Simulation summary

Q: What does PET-MAD-S 1.6 (machine-learned potential) give for a neutral N vacancy (site 2 of 2) in Ti8CN3 (P-4m2) (24-atom cell, from the pure elements)?
A: The formation energy is 5.0 eV.